Computed values

YScAl$_2$N$_4$ in Pmm2 (-3% equibiaxial strain in (001), other strain components zero) was studied in LDA, where its harmonic mean of the directional hole effective masses equals 0.429 m₀.
SrGa2Se4 in Cccm was studied in GGA-PBEsol (remark: doubtful), where its harmonic mean of the directional hole effective masses equals 0.642 m₀.
Na$_3$AsSe$_3$ in P2$_1$3 (+1.2% (001) biaxial strain) was studied in GGA-PBEsol, where its harmonic mean of the directional hole effective masses equals 2.134 m₀, its elastic strain energy equals 0.407 meV per atom and its average of the two in-plane principal stresses (tension taken as positive) equals 0.389 GPa.
Within optB88-vdW, GaAlAsP in Pm (under uniaxial strain of -4.5% in the [010] direction) is found to have a harmonic mean of the directional hole effective masses of 0.229 m₀.
Within GGA-PBEsol, AlIn$_2$GaO$_6$ in R3 (remark: doubtful) is found to have a harmonic mean of the directional hole effective masses of 1.882 m₀.
SnSiO$_4$ in I4$_1$md (+2.4% (001) biaxial strain) was studied in r²SCAN, where its harmonic mean of the directional hole effective masses equals 1.539 m₀, its elastic strain energy equals 11.30 meV per atom and its average of the two in-plane principal stresses (tension taken as positive) equals 7.579 GPa.
Sc$_2$InAlO$_6$ in R3 (+1% (0001) biaxial strain) was studied in r²SCAN (remark: doubtful), where its harmonic mean of the directional hole effective masses equals 1.758 m₀.
Within GGA-PBE, Sr2HfTiO6 in Pmm2 (remark: doubtful) is found to have a harmonic mean of the directional hole effective masses of 1.323 m₀.
Within PW91, InAlO$_3$ in R3c (remark: doubtful) is found to have a harmonic mean of the directional hole effective masses of 2.853 m₀.
Within vdW-DF-C09, InGa$_3$O$_6$ in Cm (+1.2% (100) biaxial strain) (remark: doubtful) is found to have a harmonic mean of the directional hole effective masses of 0.580 m₀.
WMo$_3$Te$_8$ in Imm2 (+2% equibiaxial strain in (010), other strain components zero) was studied in r2SCAN+rVV10, where its harmonic mean of the directional hole effective masses equals 1.200 m₀.
WMoSe$_2$Te$_2$ in P3m1 (under uniaxial strain of -1.5% in the [11-20] direction) was studied in RPBE, where its harmonic mean of the directional hole effective masses equals 1.259 m₀.
Within revTPSS, WO$_3$ (tungsten trioxide) in P2$_1$/c is found to have a harmonic mean of the directional hole effective masses of 2.085 m₀.
Within WC, HfSi3O8 in C2 (-1.6% uniaxial strain along [001]) (remark: doubtful) is found to have a harmonic mean of the directional hole effective masses of 2.801 m₀.
A sheet of In3AlGa2Se6 (+1.2% biaxial strain in its plane) was studied in GGA-PBEsol, where its harmonic mean of the directional hole effective masses equals 3.071 m₀, its elastic strain energy equals 2.102 meV per atom and its average in-plane stress (tensile positive) equals 0.907 N/m.
Within GGA-PBEsol, Zn$_2$HfSnO$_6$ in R3 (remark: doubtful) is found to have a harmonic mean of the directional hole effective masses of 3.440 m₀.
CaO$_2$ (calcium peroxide) in I4/mmm was studied in vdW-DF-cx (remark: doubtful), where its harmonic mean of the directional hole effective masses equals 1.808 m₀.
InGa$_2$AlO$_6$ in R3 (under uniaxial strain of -3% in the [0001] direction) was studied in r²SCAN, where its harmonic mean of the directional hole effective masses equals 1.764 m₀.
Within GGA-PBE, LiNbO3 in C2/m is found to have a harmonic mean of the directional hole effective masses of 1.490 m₀.
Within vdW-DF-cx, MgZnSe2 in R-3m (remark: doubtful) is found to have a harmonic mean of the directional hole effective masses of 0.560 m₀.
ScCu2InO4 in P-3m1 was studied in GGA-PBEsol, where its harmonic mean of the directional hole effective masses equals 2.851 m₀.
Within GGA-PBE, AuLi5Cl6 in R3 (remark: doubtful) is found to have a harmonic mean of the directional hole effective masses of 2.471 m₀.
AlB$_3$N$_3$P in Cm (+2% (001) biaxial strain) was studied in GFN1-xTB (tight binding) (remark: doubtful), where its harmonic mean of the directional hole effective masses equals 0.502 m₀.
Within r²SCAN, Ga$_3$AlP$_4$ in Cm (+2% (010) biaxial strain) is found to have a harmonic mean of the directional hole effective masses of 0.260 m₀, an elastic strain energy of 9.582 meV per atom and an average of the two in-plane principal stresses (tension taken as positive) of 3.763 GPa.
NaReS$_4$ in I4$_1$/amd was studied in GGA-PBEsol, where its harmonic mean of the directional hole effective masses equals 0.640 m₀.
Within GGA-PBEsol, low cristobalite (silica) (under uniaxial strain of +1% in the [110] direction) is found to have a harmonic mean of the directional hole effective masses of 1.721 m₀, an elastic strain energy of 0.045 meV per atom and a uniaxial tensile stress (negative in compression) of 0.534 GPa.
Within TPSS, Cs$_2$TiCl$_6$ (cesium hexachlorotitanate) in Fm-3m (remark: doubtful) is found to have a harmonic mean of the directional hole effective masses of 2.160 m₀.
Experiment gives unstrained CuGaSe2 (I-42d) a hole mass of 1.2 m_e. Within LDA, chalcopyrite copper gallium diselenide (-1.5% (001) biaxial strain) (remark: doubtful: the gap is so narrow that the bands may be inverted) is found to have a harmonic mean of the directional hole effective masses of 0.082 m₀.
Within revPBE, InAlN$_2$O$_8$ in C2 (remark: doubtful) is found to have a harmonic mean of the directional hole effective masses of 4.408 m₀.
BeCd$_2$HgS$_4$ in Pmm2 was studied in GLLB-SC (remark: doubtful), where its harmonic mean of the directional hole effective masses equals 0.477 m₀.
MgCd$_2$ZnO$_4$ in Pm was studied in GGA-PBE, where its harmonic mean of the directional hole effective masses equals 0.385 m₀.
Hf$_3$ZrSe$_8$ in C2/m (+2% equibiaxial strain in (100), other strain components zero) was studied in r2SCAN+D3(BJ), where its harmonic mean of the directional hole effective masses equals 0.589 m₀, its elastic strain energy equals 8.800 meV per atom and its average of the two in-plane principal stresses (tension taken as positive) equals 2.761 GPa.